First-principles data

fluorosilicate glass (SiOF) with 7% F (modelled as Si36F8O68), reaction Si-F + H2S → Si-SH + HF of one molecule with one Si-F bond, at one 1.58 Å bond picked for a low transition state and for a low product, with the attacked Si bonded to 1 F and 3 O, and the leaving F to 1 Si, with the molecule beside it, before it reacts by r2SCAN+rVV10 (remark: the glass is a bond-switching model) => distance of the departing fluorine atom from the attacked silicon atom 1.58 Å, d(Si–S) between the attacked atom and the S from the molecule 6.18 Å, internuclear distance r from the transferred H to the S of the attacking molecule 1.34 Å, interatomic distance between the departing F and the migrating H 4.21 Å